Relaxed structures from a DFT study of interstitial H at the As core of the 90° Shockley partial in AlAs (F-43m)

They can include metastable forms and reference structures, such as a clean host or a free molecule. Learned potentials proposed many of the starting structures, and made any amorphous part.

The defect in the dipole's cell (Al288As288H, charge +3), relaxed in r2SCAN:
577
Lattice="19.6482 -19.728 0.0167 22.0094 19.728 -0.0284 0 0 16.0645" pbc="T T T"
As 20.439 -16.862 0.017
Al 22.723 -16.018 0.029
As 15.685 -13.572 0.012
As 22.63 -13.56 0.016
Al 18.006 -12.751 0.011
Al 24.906 -12.682 0.013
As 10.985 -10.302 0.02
As 24.897 -10.238 0.004
As 27.234 -6.974 0
Al 29.552 -6.196 0.013
Al 8.626 -6.145 0.019
As 8.556 -3.664 0.028
As 29.624 -3.738 0.021
Al 3.832 -2.873 0.019
Al 1.134 0.414 0.023
Al 27.695 0.444 -0.004
As 35.489 2.823 0.01
As 7.619 2.892 0.005
As 28.195 2.859 -0.008
Al 23.523 3.714 -0.012
Al 37.807 3.693 -0.012
As 30.641 6.074 0.021
As 16.732 6.183 -0.012
As 23.631 6.171 -0.01
Al 32.98 6.928 -0.006
Al 19.048 6.996 -0.015
Al 25.967 6.986 -0.002
As 19.066 9.442 -0.009
As 26.004 9.451 -0.006
Al 14.467 10.235 0.012
Al 21.372 10.278 -0.014
Al 28.335 10.264 0.005
As 14.447 12.67 0.049
As 21.336 12.735 -0.019
As 28.317 12.74 -0.006
Al 16.742 13.484 -0.014
Al 23.643 13.56 -0.016
As 23.537 16.02 -0.025
Al 18.918 16.821 -0.02
As 3.488 -0.422 0.096
Al 8.024 0.444 0.087
Al 30.625 3.578 0.065
Al 31.95 -3.01 0.18
As 32.487 -0.602 0.662
As 34.778 -0.624 1.739
As 12.245 -3.632 1.902
Al 14.659 -2.906 1.95
As 28.8 -0.466 1.948
Al 10.995 0.667 1.89
As 16.995 -16.854 2.017
Al 19.299 -16.021 2.028
As 19.178 -13.565 2.02
As 26.058 -13.512 2.005
Al 14.474 -12.793 2.019
Al 21.481 -12.737 2.022
As 14.475 -10.306 2.016
As 21.453 -10.28 2.011
As 28.333 -10.241 1.999
Al 16.811 -9.484 2.012
Al 30.652 -9.498 2.002
Al 9.824 -9.444 2.03
Al 23.754 -9.44 2.013
As 30.653 -7.076 2.006
As 16.859 -7.009 2.005
As 23.789 -6.986 2.003
As 9.838 -6.942 2.025
Al 19.196 -6.19 2.002
Al 26.098 -6.169 2.003
Al 12.184 -6.134 1.97
As 5.059 -3.674 2.032
As 19.324 -3.723 1.997
As 26.19 -3.712 1.996
Al 35.169 -3.049 1.996
Al 21.664 -2.876 1.998
Al 28.501 -2.924 2.008
As 15.099 -0.443 1.959
As 21.954 -0.422 1.988
Al 17.475 0.42 1.962
Al 24.281 0.442 1.985
Al 39.397 0.428 1.995
As 4.228 2.87 2.015
As 17.735 2.863 1.981
As 24.665 2.884 1.999
As 10.899 3.051 1.994
Al 34.2 3.564 2.008
Al 20.066 3.707 1.987
Al 27.043 3.693 2.013
Al 6.468 3.778 1.99
Al 13.218 3.803 2.018
As 34.145 6.062 1.998
As 13.279 6.224 1.993
As 20.169 6.158 1.993
As 27.127 6.157 2.01
Al 29.484 6.933 2.033
Al 15.599 6.992 2
Al 22.489 7 1.997
Al 8.686 7.062 1.971
As 15.615 9.424 2.012
As 29.512 9.425 2.013
As 22.526 9.459 1.996
Al 17.918 10.249 2.001
Al 24.846 10.286 2
As 17.887 12.695 2.001
As 24.825 12.752 1.995
Al 20.177 13.54 1.994
Al 27.145 13.582 2.002
As 20.075 15.995 1.985
Al 22.357 16.841 1.988
As 22.068 19.298 2.012
Al 32.949 -6.3 2.096
Al 7.376 -2.809 2.066
Al 4.678 0.435 2.075
As 31.76 2.765 2.126
As 32.907 -3.872 2.222
As 7.1 -0.342 2.206
Al 31.068 0.39 2.4
As 11.8 -0.454 3.877
As 38.16 -0.431 3.914
Al 27.698 0.409 3.924
Al 35.772 0.404 3.851
As 20.458 -16.86 4.035
Al 22.744 -16.021 4.045
As 15.681 -13.582 4.023
As 22.631 -13.568 4.032
Al 18.003 -12.757 4.025
Al 24.915 -12.725 4.028
As 10.989 -10.299 4.033
As 17.982 -10.292 4.018
As 24.884 -10.28 4.019
Al 20.301 -9.467 4.018
Al 27.18 -9.467 4.013
Al 13.315 -9.447 4.018
As 20.346 -7.004 4.008
As 27.186 -7.036 4.012
As 13.34 -6.948 4.004
Al 29.506 -6.327 4.014
Al 15.698 -6.173 4.004
Al 22.662 -6.166 4.01
Al 8.681 -6.065 4.038
As 29.492 -3.914 3.997
As 36.31 -3.779 4.023
As 15.799 -3.69 3.991
As 22.784 -3.706 4.002
Al 3.823 -2.879 4.034
Al 11.153 -2.87 3.968
Al 18.188 -2.896 3.999
Al 25.105 -2.87 4.003
As 18.524 -0.442 3.989
As 25.378 -0.416 3.986
Al 1.185 0.421 4.027
Al 20.876 0.425 4.001
Al 14.066 0.469 3.966
As 28.2 2.837 4.031
As 35.464 2.845 3.993
As 14.328 2.895 3.981
As 21.176 2.873 3.999
As 7.537 3.022 4.032
Al 16.644 3.714 3.99
Al 23.521 3.72 4.003
Al 37.803 3.683 3.985
Al 9.783 3.897 4.035
As 16.724 6.153 4.002
As 23.634 6.179 4.006
As 9.836 6.307 3.983
Al 32.987 6.931 4.013
Al 12.146 7.049 3.999
Al 19.037 6.982 4.001
Al 25.971 7.001 4.013
As 19.064 9.428 4.004
As 12.155 9.47 4.007
As 26.019 9.472 4.009
Al 14.475 10.217 4.026
Al 21.369 10.27 4.005
Al 28.353 10.296 4.013
As 21.337 12.726 4.001
As 28.361 12.788 4.007
Al 16.741 13.498 4.012
Al 23.642 13.554 4.003
As 23.534 16.013 3.997
Al 18.907 16.844 3.974
As 8.705 -3.535 4.051
As 3.53 -0.42 4.059
Al 30.622 3.608 4.125
As 30.642 6.094 4.066
As 14.465 12.642 4.06
Al 31.714 -3.049 4.22
Al 8.041 0.64 4.322
As 31.19 -0.631 4.731
Al 10.357 0.699 5.475
As 28.9 -0.615 5.792
As 34.854 -0.49 5.879
Al 39.328 0.41 5.939
Al 13.223 3.8 5.948
As 16.97 -16.865 6.025
Al 19.283 -16.035 6.038
As 19.168 -13.576 6.035
Al 14.513 -12.751 6.032
Al 21.473 -12.747 6.038
As 14.494 -10.275 6.022
As 21.446 -10.289 6.028
As 28.334 -10.237 6.027
Al 16.826 -9.465 6.023
Al 23.747 -9.452 6.024
Al 30.65 -9.482 6.038
Al 9.828 -9.441 6.042
As 30.649 -7.054 6.043
As 16.87 -6.994 6.007
As 23.779 -7 6.019
As 9.842 -6.939 6.043
Al 19.207 -6.181 6.014
Al 26.088 -6.196 6.022
Al 12.186 -6.124 6.032
As 5.032 -3.711 6.036
As 19.338 -3.716 6.001
As 26.164 -3.748 6.016
As 12.246 -3.616 6.048
Al 28.482 -3.032 6.002
Al 35.146 -2.951 6.007
Al 14.662 -2.911 6.029
Al 21.683 -2.87 6.011
As 15.084 -0.45 5.977
As 21.991 -0.418 6.003
Al 17.462 0.419 6.002
Al 24.332 0.441 6.006
As 17.728 2.863 6.005
As 24.659 2.887 6.012
As 10.951 3.014 5.971
Al 20.062 3.708 6.009
Al 27.025 3.699 6.014
Al 34.28 3.673 6.035
As 34.198 6.142 6.018
As 13.287 6.221 5.997
As 20.165 6.159 6.012
As 27.123 6.164 6.022
Al 15.603 6.989 6.008
Al 22.487 6.995 6.015
Al 29.47 6.971 6.048
Al 8.688 7.064 6.006
As 15.622 9.418 6.027
As 22.522 9.452 6.015
As 29.507 9.452 6.028
Al 17.923 10.243 6.011
Al 24.842 10.274 6.018
As 17.897 12.686 6.008
As 24.815 12.736 6.012
Al 20.178 13.552 6.004
Al 27.133 13.555 6.014
As 20.068 16.011 5.986
Al 22.353 16.852 5.999
As 22.047 19.31 5.985
As 26.056 -13.506 6.055
Al 32.958 -6.3 6.077
As 32.927 -3.869 6.139
Al 7.338 -2.846 6.051
Al 4.54 0.424 6.114
As 31.946 2.819 6.133
As 4.218 2.873 6.051
Al 6.46 3.783 6.061
As 6.847 -0.426 6.18
Al 32.626 0.433 6.392
As 10.507 -0.354 7.814
As 25.548 -0.412 7.948
Al 27.948 0.417 7.939
Al 35.976 0.373 7.868
As 15.683 -13.578 8.043
As 22.629 -13.56 8.05
Al 18.005 -12.753 8.045
Al 24.905 -12.682 8.046
As 17.982 -10.285 8.035
As 24.896 -10.239 8.037
Al 13.324 -9.468 8.036
Al 20.302 -9.462 8.036
Al 27.198 -9.419 8.031
As 13.368 -6.983 8.019
As 20.348 -6.997 8.026
As 27.233 -6.975 8.033
Al 15.719 -6.195 8.022
Al 22.669 -6.161 8.029
Al 29.549 -6.198 8.049
As 36.305 -3.802 7.995
As 15.853 -3.722 8.009
As 22.802 -3.697 8.019
As 29.616 -3.74 8.045
Al 18.22 -2.898 8.013
Al 25.132 -2.857 8.025
Al 10.881 -2.832 7.991
As 18.556 -0.444 7.998
As 38.296 -0.442 7.976
Al 20.895 0.423 8.006
Al 14.405 0.649 7.979
As 35.48 2.812 8.025
As 7.619 2.891 8.039
As 21.184 2.871 8.015
As 28.237 2.86 7.994
As 14.306 3.025 8.002
Al 23.527 3.716 8.022
Al 37.801 3.684 8.017
Al 9.827 3.842 7.969
Al 16.668 3.755 8.012
As 30.647 6.114 8.046
As 16.729 6.185 8.022
As 23.632 6.172 8.025
As 9.841 6.261 8.005
Al 32.99 6.943 8.029
Al 12.147 7.021 8.009
Al 19.045 6.999 8.021
Al 25.97 6.985 8.033
As 12.156 9.445 8.023
As 19.065 9.445 8.026
As 26.005 9.451 8.029
Al 14.471 10.212 8.035
Al 21.371 10.28 8.021
Al 28.335 10.266 8.041
As 21.335 12.737 8.017
As 28.317 12.742 8.029
Al 16.739 13.484 8.007
Al 23.642 13.561 8.019
As 23.536 16.021 8.011
Al 18.908 16.824 7.997
As 20.438 -16.862 8.052
Al 22.722 -16.018 8.064
As 10.99 -10.29 8.053
Al 8.627 -6.144 8.054
As 8.557 -3.664 8.063
Al 3.831 -2.873 8.053
As 3.483 -0.423 8.13
Al 1.128 0.414 8.059
Al 8.027 0.444 8.123
Al 30.638 3.634 8.088
As 14.456 12.639 8.059
Al 31.947 -3.027 8.202
As 32.498 -0.621 8.628
As 34.784 -0.633 9.745
As 12.246 -3.631 9.935
Al 10.997 0.668 9.926
As 16.982 -16.86 10.048
As 26.057 -13.51 10.038
As 14.479 -10.304 10.048
As 21.455 -10.278 10.044
As 28.329 -10.239 10.034
Al 16.814 -9.482 10.044
Al 30.644 -9.488 10.042
Al 23.757 -9.435 10.047
As 30.643 -7.064 10.05
As 16.865 -7.006 10.037
As 23.799 -6.98 10.037
Al 19.203 -6.187 10.034
Al 26.109 -6.156 10.041
Al 12.185 -6.133 10.003
As 19.34 -3.719 10.026
As 26.222 -3.699 10.034
Al 35.162 -3.058 10.014
Al 14.66 -2.905 9.982
Al 21.686 -2.871 10.024
As 28.876 -0.453 9.996
As 15.1 -0.441 9.991
As 22.024 -0.42 9.994
Al 17.475 0.423 9.993
Al 24.385 0.427 9.969
Al 39.345 0.416 10.012
As 4.228 2.87 10.049
As 17.735 2.866 10.014
As 24.689 2.876 10.018
As 10.899 3.051 10.028
Al 34.191 3.56 10.034
Al 20.067 3.71 10.019
Al 27.068 3.673 10.032
Al 6.467 3.779 10.024
As 27.138 6.143 10.034
As 34.152 6.062 10.027
As 13.278 6.225 10.028
As 20.169 6.161 10.027
Al 15.598 6.994 10.036
Al 22.489 7.001 10.03
Al 8.684 7.064 10.005
As 15.613 9.426 10.048
As 29.513 9.427 10.048
As 22.525 9.46 10.03
Al 17.913 10.256 10.033
Al 24.846 10.285 10.034
As 17.878 12.703 10.031
As 24.824 12.751 10.029
Al 20.169 13.547 10.024
Al 27.144 13.581 10.037
As 20.059 16.002 10.011
Al 22.344 16.844 10.017
As 22.033 19.299 10.033
Al 19.287 -16.026 10.06
As 19.175 -13.567 10.053
Al 14.476 -12.792 10.052
Al 21.478 -12.737 10.056
Al 9.827 -9.443 10.066
As 9.839 -6.941 10.059
Al 32.958 -6.344 10.101
As 5.058 -3.674 10.066
Al 28.543 -2.904 10.059
Al 7.375 -2.809 10.1
Al 4.675 0.435 10.108
As 31.762 2.8 10.118
Al 13.217 3.804 10.053
Al 29.491 6.936 10.071
As 32.932 -3.944 10.196
As 7.098 -0.343 10.24
Al 31.162 0.409 10.38
As 11.802 -0.455 11.911
Al 35.701 0.361 11.904
Al 13.315 -9.45 12.05
Al 27.191 -9.441 12.046
As 20.348 -7.004 12.04
As 27.212 -7.003 12.049
As 13.341 -6.949 12.036
Al 15.699 -6.174 12.035
Al 22.665 -6.163 12.042
As 15.803 -3.69 12.02
As 22.795 -3.703 12.033
Al 11.153 -2.87 12.001
Al 18.193 -2.895 12.023
Al 25.12 -2.867 12.037
As 18.544 -0.442 12.005
As 25.406 -0.413 12.014
As 38.135 -0.428 11.953
Al 1.165 0.418 12.048
Al 20.905 0.421 12.002
Al 27.737 0.422 11.97
Al 14.067 0.469 11.998
As 35.436 2.817 12.025
As 14.329 2.896 12.013
As 21.186 2.871 12.023
Al 16.644 3.718 12.023
Al 23.533 3.71 12.024
Al 37.776 3.662 12.019
As 16.722 6.158 12.038
As 23.64 6.171 12.033
As 9.836 6.309 12.015
Al 32.991 6.923 12.045
Al 19.036 6.986 12.033
Al 25.978 6.99 12.038
Al 12.145 7.053 12.033
As 19.06 9.433 12.036
As 12.154 9.475 12.039
As 26.021 9.463 12.038
Al 21.366 10.273 12.037
Al 28.355 10.292 12.049
As 21.33 12.73 12.032
As 28.361 12.785 12.041
Al 16.732 13.508 12.044
Al 23.636 13.556 12.034
As 23.525 16.016 12.026
Al 18.894 16.854 12.007
As 20.453 -16.859 12.065
Al 22.74 -16.019 12.077
As 15.673 -13.597 12.056
As 22.633 -13.564 12.063
Al 17.996 -12.764 12.058
Al 24.918 -12.716 12.061
As 10.991 -10.305 12.066
As 17.98 -10.297 12.05
As 24.895 -10.267 12.052
Al 20.3 -9.469 12.05
Al 29.527 -6.239 12.057
Al 8.681 -6.066 12.072
As 29.578 -3.81 12.062
As 36.298 -3.772 12.057
As 8.704 -3.536 12.084
Al 3.816 -2.878 12.065
As 3.516 -0.419 12.086
As 28.215 2.846 12.066
As 7.537 3.023 12.065
Al 9.783 3.899 12.068
As 30.648 6.082 12.1
Al 14.474 10.224 12.064
As 14.459 12.646 12.097
Al 31.858 -2.977 12.181
Al 30.642 3.589 12.151
As 32.084 -0.617 12.286
Al 8.041 0.641 12.354
Al 10.357 0.7 13.507
As 16.866 -6.998 14.038
Al 19.203 -6.185 14.044
As 19.332 -3.719 14.029
Al 21.675 -2.874 14.035
As 28.577 -0.566 14.039
As 15.095 -0.452 14.003
As 34.987 -0.479 14.046
As 21.976 -0.421 14.023
H 30.069 -0.306 13.995
Al 17.475 0.416 14.021
Al 24.308 0.441 14.022
Al 39.321 0.404 13.968
As 17.732 2.862 14.033
As 24.659 2.884 14.042
As 10.953 3.015 14.003
Al 20.068 3.704 14.034
Al 13.224 3.801 13.98
As 13.289 6.222 14.027
As 20.168 6.156 14.04
Al 15.601 6.998 14.044
Al 22.49 6.991 14.041
Al 8.689 7.07 14.037
As 22.522 9.449 14.043
Al 17.921 10.249 14.045
Al 24.842 10.271 14.045
As 17.89 12.691 14.041
As 24.813 12.734 14.04
Al 20.173 13.555 14.037
Al 27.131 13.555 14.044
As 20.06 16.014 14.019
Al 22.347 16.853 14.031
As 22.045 19.311 14.018
As 16.961 -16.87 14.057
Al 19.275 -16.039 14.068
As 19.166 -13.579 14.067
As 26.058 -13.503 14.086
Al 14.505 -12.762 14.063
Al 21.471 -12.749 14.069
As 14.49 -10.284 14.054
As 21.445 -10.29 14.06
As 28.337 -10.229 14.058
Al 16.822 -9.471 14.054
Al 23.747 -9.451 14.056
Al 30.651 -9.467 14.066
Al 9.827 -9.447 14.074
As 23.777 -7.001 14.053
As 30.657 -7.036 14.071
As 9.842 -6.943 14.075
Al 32.963 -6.271 14.119
Al 26.084 -6.191 14.056
Al 12.186 -6.126 14.064
As 5.029 -3.71 14.065
As 26.161 -3.748 14.06
As 12.248 -3.617 14.079
Al 28.475 -3.008 14.062
Al 14.664 -2.912 14.058
Al 35.165 -2.939 14.066
Al 7.336 -2.846 14.081
Al 4.535 0.424 14.139
As 4.217 2.875 14.08
Al 34.261 3.643 14.071
Al 27.026 3.697 14.051
Al 6.46 3.785 14.091
As 34.192 6.12 14.053
As 27.124 6.161 14.054
Al 29.476 6.953 14.083
As 15.618 9.429 14.069
As 29.509 9.439 14.062
As 32.938 -3.844 14.181
As 6.843 -0.426 14.208
As 31.931 2.763 14.171
Al 32.69 0.378 14.353
As 10.502 -0.355 15.844
As 36.314 -3.806 16.05
As 15.849 -3.725 16.04
Al 18.215 -2.901 16.042
Al 10.88 -2.833 16.022
As 18.548 -0.448 16.027
As 25.372 -0.41 16.047
As 38.359 -0.443 16.046
Al 20.884 0.422 16.033
Al 36.065 0.403 15.988
Al 14.419 0.648 16.007
As 21.181 2.869 16.044
As 14.309 3.023 16.032
Al 9.827 3.843 15.999
Al 16.671 3.753 16.041
As 9.843 6.262 16.034
Al 12.15 7.023 16.037
As 12.159 9.447 16.046
As 17.979 -10.286 16.067
Al 13.319 -9.475 16.066
Al 20.299 -9.465 16.067
Al 27.2 -9.418 16.063
As 13.365 -6.989 16.051
As 20.338 -7.002 16.057
Al 15.715 -6.199 16.053
Al 22.656 -6.168 16.06
As 22.771 -3.706 16.053
Al 25.09 -2.866 16.059
